We ran r²SCAN+rVV10 on Si2ON2 in Cmc21 and found that its K_0 is 126 GPa.

We ran HSE06, with r²SCAN's spin-orbit correction on Al₃AgSb₂Te₂ in No. 115 (light: sun, lifetime: 1, gap: HSE06, bands: semilocal) and found that its calculated band gap E_g in the photovoltaic cell is 1.41 eV.

We ran r2SCAN on Bi₃SbTe₆ in No. 11 and found that its net magnetization is 0.00 Bohr magnetons per atom.

We ran r²SCAN, with independent particles on Bi3Te2Se2 in R-3m (gap: HSE06, wavelength: 215, period: 100, width: 30, height: 150) and found that its real part of the film's complex refractive index at 215 nm is 0.65 and its extinction coefficient κ of the film at a wavelength of 215 nm is 1.57.

We ran linear response in r²SCAN on CuRh₃ in No. 139 and found that its λ is 0.35.

When LiMg3Pb2 in Pn-3m is calculated with r2SCAN, the density is 5.22 g cm⁻³, the formation energy with respect to competing phases is 46 meV/atom, the energy of cohesion is 2.24 eV per atom and the D(E_F) is 0.43 per eV per atom.

We ran r²SCAN+rVV10 on HgGa2GeAs4 in I-42m and found that its κ_ph,a (300 K, r2SCAN BTE) is 6.06 W m-1 K-1, its κ_L along b at room temperature (r2SCAN, phonon BTE) is 6.06 W m-1 K-1, its lattice thermal conductivity along [001] at room temperature obtained by solving the BTE with r2SCAN force constants is 5.34 W m-1 K-1, its phonon MFP at 50% of cumulative κ_L at room temperature from the Boltzmann transport equation with r2SCAN is 53.0 nm, its r2SCAN-BTE orientationally averaged lattice thermal conductivity at room temperature in the isotopically pure limit is 5.88 W m-1 K-1 and its four-phonon scattering rate of heat-carrying phonons normalized to their total rate at room temperature (Boltzmann equation, r2SCAN functional) is 17.4 %.

When a Bi₄Hg₃Sb₂(011) slab in No. 2 is calculated with r²SCAN+rVV10, the surface energy is 0.44 J m⁻².

When CrHfB₄ in No. 191 is calculated with r2SCAN, the formation energy is -0.69 eV per atom.

We ran r²SCAN's bands fitted to HSE06's (with spin-orbit coupling) on MgHgCd2Te4 in I-42m (temperature: 600, bands: hse06, doping: 19) and found that its bandgap of the input band structure (HSE06 with spin-orbit coupling, negative if the bands overlap) is 1.32 eV.

When IrV3O9 in C2/c is calculated with r2SCAN, the density is 4.07 g cm⁻³, the formation energy with respect to competing phases is 4 meV/atom and the energy of cohesion is 5.76 eV per atom.

When Al₂FeO₄ spinel is calculated with r2SCAN, the absorption length at 30.4 nm (TDDFT) is 19.0 nm, the absorption length at 58.4 nm (TDDFT) is 5.6 nm, the R(30.4 nm) from TDDFT is 1.29 % and the R(58.4 nm) from TDDFT is 19.9 %.

We ran r²SCAN+U+rVV10 on Ba4CaCu2O6(CO3) in Amm2 and found that its G is 36 GPa and its modulus of elasticity is 94 GPa.

We ran HSE06 on In₄Se₃S in No. 186 and found that its calculated lowest direct bandgap is 1.28 eV.

We ran HSE06+D3 on CdSbS₂Cl in No. 62 and found that its formation energy is -0.71 eV per atom.

We ran r2SCAN on a Pd₂K₃O₄(130) slab in No. 63 and found that its surface energy is 0.50 J m⁻².